DFT results

Formula & Symmetry & Case & Theory & Remark & Result & measured \\
\hline
Ga4PAsSb2 & R3m & - & r2SCAN & - & calculated VBM–CBM gap 0.00 eV & - \\
Al3PAs2 & I-4m2 & +2% biaxial strain in the (001) plane & r2SCAN & - & relative change in the (001) interplanar spacing -1.972 % & - \\
Ga4HgP4Se & R3m & +1.5% biaxial strain in the (0001) plane, other dimensions held & PET-MAD-S 1.6 (machine-learned potential) & - & lowest optical phonon frequency at Γ (imaginary shown as negative) 26.13 cm^-1 & - \\
magnesium mercury zinc telluride MgHg2Zn2Te5 & I-4m2 & - & PBEsol & - & Θ_D (elastic) 170.7 K & - \\
In2Ga3P4Sb & Cm & - & PBEsol & - & average volume per atom 23.7 A^3/atom & - \\
Sc4In3N7 & R3m & - & PBEsol & doubtful: two programs disagree under PBEsol & κ_L along the c axis at 300 K 6.430 W/(m·K) & - \\
yttrium sulfide Y2S3 & C2/m & - & PET-OMat-S (machine-learned potential) & - & lowest optical phonon frequency at Γ (imaginary shown as negative) 79.03 cm^-1 & - \\
ordered Si0.25Ge0.75 & R3m & +3% biaxial strain in the (0001) plane & HSE06 & - & calculated VBM–CBM gap 0.38 eV & - \\
Nb-Au-Al compound NbAuAl & I4mm & - & RPA@r2SCAN & - & E_form -0.31 eV/atom & - \\
MgCdHg2SeTe3 & Cm & - & r2SCAN & - & crystallographic density D_x 6.215 g/cm^3; average distance from each atom to its closest neighbor 2.743 Å; lattice parameter a 16.84 Å; unit-cell edge length b 4.565 Å; cell parameter along the c axis 7.846 Å; lattice parameter β (conventional cell) 117.6 deg & - \\
lithium tantalum niobium oxide Li2TaNb5O16 & P1 & - & rev-vdW-DF2 & doubtful: it includes the strain energy of another functional's geometry & E_form -2.74 eV/atom & - \\
MgCN2 & I-42d & - & LDA & - & calculated minimum direct band gap 4.163 eV & - \\
BaAs2N & C2/m & - & revTPSS & - & density of states N(E) averaged over approximately E_F ± 0.2 eV 0.083 states/eV per atom & - \\
Sr-Au-Ga compound SrAu3Ga2 & P6/mmm & - & HSE06 & - & average volume per atom 20.8 A^3/atom & - \\
wolframite TaInO4 & - & +4.5% shear strain between [100] and [010] & r2SCAN & - & calculated minimum direct band gap 4.430 eV & - \\
CsKNa2S2 & P4mm & - & HSE06 & - & E_form -1.14 eV/atom & - \\
Ge4SSeTe2 & R3m & at 3 GPa & PBEsol & - & lowest optical phonon frequency at Γ (imaginary shown as negative) 23.57 cm^-1 & - \\
AlNbO4 & Cmmm & - & r2SCAN & - & harmonic mean of the directional hole effective masses 1.645 mₑ; energy relative to the I-4m2 phase -19.58 meV/atom & - \\
La6AsP3Se2 & C2 & - & PBEsol & - & average volume per atom 27.2 A^3/atom & - \\
Ne & Pm-3n & - & RS-DDH & - & calculated VBM–CBM gap 20.87 eV & Ne (solid, Fm-3m): band gap 21.4 eV (between occupied and unoccupied single-particle bands) \\
Sc4SSe3Te2 & R3m & on the lattice of In4SSe3Te2 & r2SCAN+D3(BJ) & without LO-TO splitting & maximum zone-center phonon frequency (no LO-TO splitting) 293 cm^-1 & - \\
Ta-V-Sn compound TaVSn2 & I4mm & at 3 GPa & LDA & - & average volume per atom 19.5 A^3/atom & - \\
HgAu2SiS2Se2 & C2 & - & PBEsol & - & Θ_D (elastic) 130.5 K & - \\
Ca6ZrSe8 & Fm-3m & - & r2SCAN & - & lowest optical phonon frequency at Γ (imaginary shown as negative) 78.54 cm^-1 & - \\